DFT results

- ZrNiGe (P4/nmm): OFR2 volume per atom 15.6 Å^3/atom
- In3GaN2As2 (Cm): HSE12s volume per atom 19.6 Å^3/atom
- Pb6S2Te3Se (Cm): PET-OMat-S (machine-learned potential) volume per atom 31.7 Å^3/atom
- Ru2CuAl (Pmmm): DFT (r2SCAN) volume per atom 13.0 Å^3/atom